{"compound": "bcc Mo(110) / Pmmn Cu3Al(100) junction", "system": "listed bottom to top, common cell with 10:3 surface unit cells, peak strain 1.1%, successive crystals' close-packed directions rotated 5°", "method": "r2SCAN meta-GGA", "remark": "an idealized interface", "net Bader charge per unit area of the lower Mo [e/nm²]": 0.6, "net areal Bader charge of the upper Cu3Al layer [e/nm²]": -0.6}
{"compound": "the bcc Mo(110) / P-3m1 Pt2Al3(11-20) junction", "system": "listed from the bottom up, matched at 11:2 surface cells, strained by up to 0.6%, each crystal's close-packed rows turned from the last one's by 9°", "method": "r2SCAN meta-GGA", "remark": "an idealized interface", "net Bader charge per unit area of the lower Mo [e/nm²]": -0.2, "net areal Bader charge of the upper Pt2Al3 layer [e/nm²]": 0.2}
{"compound": "the bcc Mo(110) / 7 atomic planes of Ti-terminated rock-salt TiN(111) / bcc Mo(110) junction", "system": "listed from the bottom up, matched at 10:9:10 surface cells, strained by up to 0.9%, close-packed rows parallel", "method": "r2SCAN meta-GGA", "remark": "an idealized interface", "net Bader charge per unit area of the lower Mo [e/nm²]": -6.0, "Bader charge transfer per unit area, TiN (positive when the TiN donates electrons) [e/nm²]": 11.9, "net Bader charge of the upper Mo normalised to interface area [e/nm²]": -6.0}
{"compound": "bcc Mo(110) / 1 atomic plane of bcc Ta(110) / bcc Mo(110) junction", "system": "lowest layer listed first, strain within 3.1%, close-packed rows parallel", "method": "r2SCAN meta-GGA", "remark": "an idealized interface", "net Bader charge per unit area of the lower Mo [e/nm²]": -2.2, "electrons lost per unit area by the Ta (Bader analysis, negative if gained) [e/nm²]": 4.5, "net Bader charge of the upper Mo normalised to interface area [e/nm²]": -2.2}
{"compound": "body-centred cubic Mo(110) / melt-quenched MoO2 / body-centred cubic Mo(110) structure with a MoO2 thickness near 4 Å", "system": "ground state among 3 small samples only, first-named layer at the bottom, close-packed rows parallel across the stack", "method": "r2SCAN meta-GGA", "remark": "a learned potential made the glass; the film has reacted with the leads", "net Bader charge per unit area of the lower Mo [e/nm²]": 2.9, "Bader charge transfer per unit area, MoO2 (positive when the MoO2 donates electrons) [e/nm²]": -12.4, "net Bader charge of the upper Mo normalised to interface area [e/nm²]": 9.6}